KHf2(AsO4)3 in #167 by r2SCAN+rVV10 → magnetic moment per atom 0.00 μ_B/atom
HfTaNiP in #11 by r²SCAN → magnetic moment per atom 0.00 μ_B/atom
Lu2SnC in #194 by r2SCAN+rVV10 → calculated band gap 0.00 eV
cadmium chloride in #166 by r2SCAN+rVV10 → calculated Kane energy parameter of the lowest vertical band-to-band transition 2.83 eV